HSE06 (partly with r2SCAN force constants) + T-matrix and Boltzmann transport predicts that Gd on C's site in 3C-SiC in F-43m (charge +3, Gd relaxed off the site, no free-carrier scattering, 1e20 defects/cm³) (remark: the same calculation in r2SCAN missed its lab check on dopants that give free carriers; the defect's scattering is probably a little low; may not be converged in the phonon mesh; from a small supercell, whose images affect the defect strongly) has a reduction in lattice thermal conductivity at 300 K of 81 % and a Δ(1/κ) at 300 K of 8.0 m K/kW.